SrBiPO6 (P312) was studied in r2SCAN meta-GGA, where its ΔHf equals -1.93 eV atom⁻¹. Within r²SCAN+rVV10, MoPt2Ni (P4/mmm) is found to have a ΔHf of -0.10 eV atom⁻¹. Within DFT-LDA, ZrSe₂Br₂ (C2/m, No. 12) (remark: doubtful: it includes the strain energy of another functional's geometry) is found to have a ΔHf of -1.32 eV atom⁻¹. IrPtNi₂Ge₂ (P4mm, No. 99) was studied in DFT (PBEsol), where its ΔHf equals -0.31 eV atom⁻¹.